* ZrO2 (Pca21), polar orthorhombic structure, axes b < c < a, in shear on (110) along [001], other stresses relaxed: r2SCAN (remark: this method missed its lab check; the functionals may not fail in the same way) τ_ideal/G 0.066